{"formula": "orthorhombic SrNiPt intermetallic", "sg": "Imma", "xc": "GGA-PBE", "formation enthalpy [eV per atom]": -0.44}